Task: estimate the a mean-field microkinetic model on r2SCAN+rVV10//rev-vdW-DF2 (worse than guessing on published processes) result for Ir growth on Ir(111) by thermal ALD, half-cycle A: Ir(CH2CHCH2)3, half-cycle B: CH3CH(CH3)OH (doses: 10 Pa for 2 s then 100 Pa for 10 s, with 5 s purges) (remark: this model missed its lab check; the precursor already loosens a ligand as it lands; the model has no sink for the precursor's carbon, so any that stays limits growth; unlimited, CVD-like growth from an endless supply of gas, with solid C favoured).
Answer: net Ir growth per cycle (300 °C) 0.30 atoms/nm² and net Ir growth per cycle (400 °C) 2.4 atoms/nm²